Calculations on interstitial Mg in Mo2N in I41/amd with RPBE on r2SCAN geometries (remark: not checked against measurements; the host's order may not be its lowest; the perfect host can distort, which makes this less sure) yield an E_sol(Mg) vs. bulk Mg of 5.43 eV.

With optB86b-vdW on r2SCAN geometries, we obtain for Na substituting for W in cubic N1 W1 in Pm-3m (rich limits from the elemental reference phases or the onset of spontaneous vacancy formation, neglecting secondary compound phases) (remark: not checked against measurements) a Na impurity formation energy in the W-rich limit, referenced to bulk Na of 3.58 eV and a Na impurity formation energy in the N-rich limit, referenced to bulk Na of 2.50 eV.

With optB86b-vdW on r2SCAN geometries, we obtain for Ge substituting for C in trigonal C1 Ta2 in P-3m1 (remark: not checked against measurements) a dissolution energy of Ge with bulk Ge and diamond as reference states of 4.91 eV.

Calculations on K substituting for Al in cubic Al1 Ni1 in Pm-3m (rich limits from the elemental reference phases or the onset of spontaneous vacancy formation, neglecting secondary compound phases) with optB86b-vdW on r2SCAN geometries (remark: not checked against measurements) yield a K impurity formation energy in the Ni-rich limit, referenced to bulk K of 4.38 eV and a K impurity formation energy in the Al-rich limit, referenced to bulk K of 5.44 eV.

With RPBE on r2SCAN geometries, we obtain for Rh at an interstitial site in hexagonal B2 Nb1 in P6/mmm (remark: not checked against measurements; it pushes an atom of B off its site) an E_sol(Rh) vs. bulk Rh of 5.79 eV.

Calculations on Bi substituting for Nb in tetragonal Al3 Nb1 in I4/mmm (rich limits from the elemental reference phases or the onset of spontaneous vacancy formation, neglecting secondary compound phases) with r2SCAN (remark: not checked against measurements) yield a Bi impurity formation energy in the Nb-rich limit, referenced to bulk Bi of 6.29 eV and a Bi impurity formation energy in the Al-rich limit, referenced to bulk Bi of 4.37 eV.

With r2SCAN, we obtain for an B atom dissolved interstitially in amorphous Ti38B25N37 (relaxed from the largest voids, site-averaged) (remark: not checked against measurements; a learned potential made the glass) a solution energy with bulk boron as the reference state of 0.37 eV.

With r2SCAN+rVV10 on rescaled r2SCAN geometries, we obtain for Br trapped at a vacancy of Al in OsAl in Pm-3m (Br next to 8 Os and 6 Al, including the vacancy's formation, Br taken from Br2 gas, removed Al referred to the pure element) (remark: not checked against measurements) a solution energy E_sol excluding zero-point energy of 5.37 eV and an E_sol incl. r2SCAN ZPE of 5.39 eV.

With PBEsol on r2SCAN geometries, we obtain for Ga at an interstitial site in cubic C1 Nb1 in Fm-3m (remark: not checked against measurements; the ideal crystal is unstable in this method; it pushes an atom of C off its site) an E_sol(Ga) vs. bulk Ga of 7.20 eV.

Calculations on one phosphorus atom captured by a single vacancy in cubic W in Pm-3n (lowest-energy W site, P with 10 W neighbours, energy includes creating the vacancy, P sourced from PH3 with H2 released) with r2SCAN (remark: not checked against measurements) yield a solution energy E_sol excluding zero-point energy of 1.06 eV and a ZPE-corrected solution energy of 0.86 eV.

Calculations on interstitial Y in amorphous SiBCN containing 8% H (charge state +1, E_F at midgap, averaged over the lowest-energy site of each cell) with PBEsol on r2SCAN geometries (remark: not checked against measurements; the glass is a bond-switching model; the guest binds to a flaw of the glass in some cells; the glass settled further in some cells) yield a solution energy with bulk yttrium as the reference state of -3.53 eV and an incorporation energy relative to an isolated Y atom of -8.14 eV.

With PBE0-D3(BJ) on r2SCAN+rVV10 geometries, we obtain for one Kr atom in a-GeSe2 (most stable site in a single supercell, center 3.64 Å from the nearest unperturbed host atom, shortest guest–host distance d(Kr–Se) = 3.75 Å) (remark: not checked against measurements; a learned potential made the glass) a binding energy of the dissolved species in the host (free gas as zero, negative if bound) of -0.30 eV.

With r2SCAN, we obtain for Ag substituting for Si in cubic Ni3 Si1 in Pm-3m (rich limits from the elemental reference phases or the onset of spontaneous vacancy formation, neglecting secondary compound phases) (remark: not checked against measurements) an Ag impurity formation energy in the Ni-rich limit, referenced to bulk Ag of 1.68 eV and an Ag impurity formation energy in the Si-rich limit, referenced to bulk Ag of 3.42 eV.

Calculations on Be on Ti's site in Ti5Si3 in P63/mcm (the lowest of the inequivalent sites, rich limits set by the pure elements or spontaneous vacancies, ignoring other compounds) with optB86b-vdW on r2SCAN geometries (remark: not checked against measurements) yield a Be impurity formation energy in the Ti-rich limit, referenced to bulk Be of 1.74 eV and a Be impurity formation energy in the Si-rich limit, referenced to bulk Be of 0.50 eV.

Calculations on Ge at an interstitial site in tetragonal N2 Ta1 Ti1 in I4_1/amd (ordered alloy) with r2SCAN (remark: not checked against measurements; it pushes an atom of N off its site) yield an E_sol(Ge) vs. bulk Ge of 8.97 eV.

Calculations on Bi on Ta's site in TaN in P-6m2 (rich limits set by the pure elements or spontaneous vacancies, ignoring other compounds) with PBEsol on r2SCAN geometries (remark: not checked against measurements) yield a Bi impurity formation energy in the Ta-rich limit, referenced to bulk Bi of 6.93 eV and a Bi impurity formation energy in the N-rich limit, referenced to bulk Bi of 4.26 eV.